{"formula": "m-HfO2", "case": "Sn–Cu defect pair (Sn_Hf–Cu_i), charge 0, spin 1/2, about C1 symmetry, nucleus: Hf with 7 O at 2.02 to 2.26 Å, 3.91 Å from the atom with the most spin", "xc": "r²SCAN on HSE06 geometries", "remark": "hardly checked against measurements for such a metal; this charge is never the stable one; the isotropic part lacks core polarization", "¹⁷⁷Hf isotropic hyperfine parameter a_iso [MHz]": 5.83, "dipolar ¹⁷⁷Hf hyperfine coupling constant T (A∥ = a_iso + 2T) [MHz]": 0.78}
{"formula": "ordered Hf0.5Zr0.5O2", "sg": "Pc, No. 7", "case": "Al–La defect pair (AlHf–LaHf), polar orthorhombic phase, Hf and Zr in alternate (001) planes, charge -1, spin 1/2, about C1 symmetry, nucleus: Hf with 7 O at 2.08 to 2.20 Å, 3.55 Å from the atom with the most spin", "xc": "DD-PBE0 on HSE06 geometries", "remark": "this charge is never the stable one; the isotropic part lacks core polarization", "¹⁷⁷Hf isotropic hyperfine parameter a_iso [MHz]": -10.7, "dipolar ¹⁷⁷Hf hyperfine coupling constant T (A∥ = a_iso + 2T) [MHz]": 0.34}